First-principles data

| compound | space group | functional | remark | ΔH_f [eV per atom] |
|---|---|---|---|---|
| stannite copper cadmium germanium sulfide | - | SG4 | doubtful: it includes the strain energy of another functional's geometry | -0.38 |
| Ag2 Be1 Sn1 Te4 | I4̄, No. 82 | r²SCAN | - | -0.24 |
| Lu1 Pd2 Si1 | Pnma, No. 62 | HSE06 | doubtful: it includes the strain energy of another functional's geometry | -1.13 |
| FrLuSe2 | R-3m | PBEsol | - | -1.63 |
| Co2 Ta1 | Fd3̄m, No. 227 | OFR2 | doubtful: it includes the strain energy of another functional's geometry | -0.22 |
| As1 Ir4 Sb3 Te4 | P1, No. 1 | MACE-MPA-0 (machine-learned potential) | - | -0.41 |
| Rb3Li3ZnCd2S6 | F222 | PBEsol+D3 | doubtful: it includes the strain energy of another functional's geometry | -1.27 |
| Ba2 Ni1 Pt1 | R3m, No. 160 | optPBE-vdW | doubtful: it includes the strain energy of another functional's geometry | -0.47 |
| Al3 Cu4 | R3, No. 146 | HSE06 | - | -0.14 |
| K2 Se4 Tl1 V1 | I4̄2m, No. 121 | AM05 | doubtful: it includes the strain energy of another functional's geometry | -0.91 |
| Mg3Sn5O8 | Cmm2 | r2SCAN+rVV10 | doubtful: it includes the strain energy of another functional's geometry | -1.83 |
| Au1 Cl1 Cs1 Rb1 | R3m, No. 160 | PBEsol | - | -1.04 |